## Au<sub>10</sub>WMo (C2/m, monoclinic)
PBEsol+SOC results
remark: doubtful: it includes the strain energy of another functional's geometry
mixing enthalpy with respect to Cmmm WAu<sub>5</sub> and Cmmm MoAu<sub>5</sub>: 2.419 meV atom⁻¹

## NbYO<sub>4</sub> (P2/c, monoclinic)
PBEsol results
remark: without LO-TO splitting
highest Γ-point phonon frequency: 793 cm-1
experimental value: NbYO4 (M fergusonite (monoclinic), C2/c): highest zone-centre phonon 832 cm⁻¹ (Raman-active modes only, Raman spectroscopy)